Calculated properties

Calculations on Ta_Hf–Lu_Hf in m-HfO2 (charge 0, atom: O with 1 Ta at 1.91 Å, 1 Hf at 2.17 Å and 1 Lu at 2.20 Å, 1.9 Å from the defect) with HSE06 ΔSCF on r2SCAN geometries (remark: such values missed their lab check) yield an O 1s XPS chemical shift vs. the equivalent site in the defect-free crystal of 0.13 eV and a ΔEB(O 1s) relative to the perfect-crystal O site average of -0.13 eV.

With HSE06 ΔSCF on r2SCAN geometries, we obtain for an O atom (of a hydroxyl; neighbours Ga at 1.87 Å (which has 4 O), Zn at 2.02 Å (4 O); H at 0.970 Å; 0.97 Å from the defect) at interstitial H (charge +1; as a hydroxyl; nearest metals Ga at 2.5 Å, Zn at 2.5 Å, Zn at 2.6 Å, In at 2.8 Å and Ga at 3.0 Å) in non-crystalline In–Ga–Zn oxide with [In]:[Ga]:[Zn] = 1:2:1 (remark: a learned potential made the glass; without the cell's charged background, about 0.2 eV higher per unit of positive charge) a XPS chemical shift ΔEb of the O 1s level relative to its mean in the defect-free film of 1.57 eV.